Simulation summary

crystal	space group	functional	remark	enthalpy of mixing ΔH_mix from the P4mm end members Ru₃Mo₃Ni₂ and Ru₃Ta₃Ni₂ [meV/atom]
orthorhombic Ru₆Ta₃Mo₃Ni₄	Fmm2, #42	r²SCAN+rVV10	doubtful: it includes the strain energy of another functional's geometry	-28.07